First-principles data

alpha-Al₂O₃ (space group #167), Hf-Hf pair (HfAl–HfAl), charge +1, spin 1/2, about D3 symmetry, nucleus: Al with 6 O at 1.81 to 2.00 Å, 2.92 Å from the atom with the most spin, mean of 6 alike
functional: HSE
remark: the isotropic part lacks core polarization
smallest-magnitude principal component of A(²⁷Al): 3.50 MHz
aluminum-27 A-tensor principal value ranked second by magnitude: 3.69 MHz
principal ²⁷Al hyperfine coupling of largest magnitude: 4.77 MHz

AlN, C-C pair (CN–CN), charge -1, spin 1/2, about Cs symmetry, nucleus: Al with 3 N at 1.89 to 1.92 Å and 1 C at 1.92 Å, 1.92 Å from the atom with the most spin, mean of 2 alike
functional: HSE
remark: the isotropic part lacks core polarization
smallest-magnitude principal component of A(²⁷Al): 4.43 MHz
aluminum-27 A-tensor principal value ranked second by magnitude: 4.98 MHz
principal ²⁷Al hyperfine coupling of largest magnitude: 18.8 MHz